Calculated properties

At the DFT-HSE06 level, orthorhombic bismuth iron oxide shows a theoretical direct band gap of 2.99 eV and a theoretical Eg^SOC of 2.78 eV.

At the r2SCAN+rVV10 shifted to the HSE06 gap level, TcAgKCl6 [P-31c, trigonal] shows a refractive index n (λ → ∞) of 1.91, an ion-clamped dielectric constant of 3.65, a 589 nm refractive index of 2.03, an optical birefringence (λ → ∞) of 0.082, a birefringence (λ = 589 nm) of 0.153 and an absorption threshold for vertical transitions at α = 1 μm⁻¹ of 2.63 eV.